Calculated properties

## bare (010) surface of NiSi (space group Pnma, b < a and b < c), surface Ni atom (bonded to 4 Si, and to Cl of the adsorbate; 0.2 Å above the adsorbate-free surface's top heavy atom) beside intact adsorbed TiCl4, coverage 0.89 per nm²
RPBE ΔSCF on r²SCAN+rVV10 geometries results
remark: its lab check passed, but had no case like this; the thin slab distorts; the surface is metastable, as it has a lower form; may be in another magnetic state; its calibration, in a metal, may not carry over; at best metastable, as a reacted form is lower
Ni 2p3/2 core-level binding energy (CLBE, Fermi-level reference, aligned to one measured peak): 852.95 eV

## bare NiAl(110), surface Ni atom (bonded to 6 Al and 4 Ni, and to Cl of the adsorbate; 0.1 Å below the adsorbate-free surface's top heavy atom; one of 4 alike) beside reacted PCl3 (split into P (on Al and Ni) and 3 × Cl (on Al and Ni)), coverage 1.08 per nm²
RPBE ΔSCF on r²SCAN+rVV10 geometries results
remark: its lab check passed, but had no case like this; other products may be lower
Ni 2p3/2 core-level binding energy (CLBE, Fermi-level reference, aligned to one measured peak): 852.50 eV
ΔBE(Ni 2p3/2) vs. the substrate peak: -0.37 eV